1. defect chalcopyrite Al2HgSe4 (I-4, no. 82), Si_Al center, site 2c at 0 0.5 0.25, in the growth that favours it most: r2SCAN with HSE06 band edges formation energy with Fermi level in mid gap 0.02 eV